Simulation summary

With HSE06+D3, we obtain for Ti2PtS4Se2 (space group Cm, monoclinic) a mean Ti–neighbor distance (6 nearest neighbors) of 2.470 Å.

Calculations on Zr2Ti3VN8 (space group Cm, monoclinic) with r2SCAN yield a mean Ti–neighbor distance (6 nearest neighbors) of 2.064 Å and a mean V–neighbor distance (6 nearest neighbors) of 2.022 Å.